DFT results

compound, space group, case, theory, remark, result, measured
tetragonal Fe2NiB (iron nickel boride), "I-4, No. 82", [100] axis strained uniaxially by +4.5%, DFT (PBEsol), -, volume 9.2 Å³/atom, -
tetragonal MnFe8Co3Pd4 intermetallic, "P4mm, No. 99", -, PET-OMat-S (machine-learned potential), without LO-TO splitting, highest zone-center phonon frequency 248 cm-1, -
Ta3NbCo8Ga4, Pm-3m, no spin, DFT (PBEsol), -, density of states within about 0.4 eV of the Fermi level 1.043 states/eV per atom; energy relative to the ferromagnetic start 55.76 meV per Co atom, -
tetragonal Ta2MoGa2 intermetallic, "P4/mbm, No. 127", -, WC, -, density of states within about 0.2 eV of the Fermi level 0.296 states/eV per atom, -
FeNi4Cu2, C2/m, -, r2SCAN meta-GGA, -, density 9.050 g/cm³; mean distance to the nearest neighbour 2.463 Å; lattice constant a 10.76 Å; lattice constant b 2.496 Å; lattice constant c 6.124 Å; β of the conventional cell 111.3 °, -
InBi4Se7, P-3m1, -, r²SCAN+D3(BJ), "doubtful: the average over energy may be far from the value at the Fermi level itself, and can even change the other way", density of states within about 0.4 eV of the Fermi level 0.237 states/eV per atom, -
hexagonal GaZr4SiC2, "P-6m2, No. 187", -, DFT (PBEsol), -, formation energy -0.83 eV/atom, -
trigonal BaSrIn4O8 (barium strontium indium oxide), "P-31m, No. 162", -, DFT (PBEsol), -, calculated smallest direct gap 1.152 eV, -
Cu4O3, I41/amd, -0.75% uniaxial strain along [100], HSE06 hybrid DFT, doubtful, calculated band gap 1.84 eV, "Cu4O3 (paramelaconite, I41/amd): optical gap 1.75 eV (298 K, approximate, sputtered film, direct allowed transition assumed, Tauc plot)"
hexagonal NbCrPt6 intermetallic, "P-6m2, No. 187", -, HISS, -, net magnetic moment 0.47 μB/atom, -
hexagonal AgHF2, "P63/mmc, No. 194", +0.8% (0001) biaxial strain, HSE06 hybrid DFT, doubtful, hole mass (harmonic mean over directions) 4.909 m_e, -
triclinic C6H6Cl6FeO9Ru2, "P-1, No. 2", -, DD-RSH-CAM, -, calculated band gap 6.02 eV, -